DFT results

HSE gives the Sb-Te pair (Sb_Si–Te_Si) in diamond cubic Si (#227) (N↑ − N↓ equivalent to 1 μB at q = +2 and 0 μB at q = +1) (remark: it has rearranged away from the named sites; the pair isn't bound at some charges; such values missed their lab check) a Franck–Condon relaxation energy in charge state +2 after a vertical transition from charge state +1 of 0.54 eV and a Franck–Condon relaxation energy in charge state +1 after a vertical transition from charge state +2 of 0.31 eV.
HISS predicts that the Zr-vacancy pair (Zr_Si–V_O) in alpha-quartz SiO2 (total magnetic moment 0 μB for q = +2 and 1 μB for q = +1, metastable configuration at q = +2) (remark: one charge is never the lowest (negative U); such values missed their lab check) has a Franck–Condon relaxation energy in charge state +2 after a vertical transition from charge state +1 of 3.91 eV and a Franck–Condon relaxation energy in charge state +1 after a vertical transition from charge state +2 of 1.50 eV.
HISS predicts that the vacancy-H pair (V_Si–H_i) in zinc-blende Si0.5Ge0.5 (ordered alloy, total magnetic moment 2 μB for q = -1 and 1 μB for q = -2) (remark: the spin is unsure; such values missed their lab check) has a Franck–Condon relaxation energy in charge state -1 after a vertical transition from charge state -2 of 0.18 eV, a Huang-Rhys parameter for charge state -1, from the relaxed geometry of charge state -2 of 12, an accepting-mode phonon energy ħΩ for charge state -1, along the -1/-2 configuration coordinate of 15 meV, a Franck–Condon relaxation energy in charge state -2 after a vertical transition from charge state -1 of 0.17 eV, a Huang-Rhys parameter for charge state -2, from the relaxed geometry of charge state -1 of 11 and an accepting-mode phonon energy ħΩ for charge state -2, along the -1/-2 configuration coordinate of 15 meV.
r²SCAN predicts that a Sn dopant on a Mg site (Sn_Mg) in rock-salt MgO (N↑ − N↓ equivalent to 1 μB at q = +1 and 0 μB at q = 0) (remark: one charge is never the lowest (negative U); such values missed their lab check) has a Franck–Condon relaxation energy in charge state +1 after a vertical transition from charge state 0 of 1.31 eV, a Huang-Rhys parameter for charge state +1, from the relaxed geometry of charge state 0 of 17, an accepting-mode phonon energy ħΩ for charge state +1, along the +1/0 configuration coordinate of 71 meV, a Franck–Condon relaxation energy in charge state 0 after a vertical transition from charge state +1 of 1.31 eV, a Huang-Rhys parameter for charge state 0, from the relaxed geometry of charge state +1 of 17 and an accepting-mode phonon energy ħΩ for charge state 0, along the +1/0 configuration coordinate of 73 meV.